Calculated properties

With transition-state theory on ωB97M-V//r2SCAN+rVV10, we obtain for the reaction O-H* + HfCpCl3 → O-Hf(C5H5)Cl2* + HCl (HfCpCl3 = trichloro(cyclopentadienyl)hafnium) at a full inhibitor layer of acetic acid (bound by AcOH + OH* → C2H3O2* + H2O; 3.4 per nm²), less one molecule per cell, on OH-terminated amorphous SiO2 (4.1 OH nm⁻²) (1.45 nm² cell, gas at 10 Pa) (remark: not checked against measurements; one patch of a glass that a learned potential made; the slab has a lower form; with estimated vibrations) an Arrhenius activation energy for reaction from the adsorbed state (250 °C) of 0.66 eV, a log10 of the rate constant from the adsorbed state in s⁻¹ at 250 °C of 6.8, a log10 of the backward rate constant (s⁻¹) at 250 °C of 11.2, an E_a,des of the gaseous product at 250 °C (Arrhenius) of 0.21 eV, a decadic logarithm of the rate constant for release of the gaseous product from the surface in s⁻¹ at 250 °C of 12.4 and a decadic logarithm of the reaction probability per incident molecule at 250 °C of -1.6.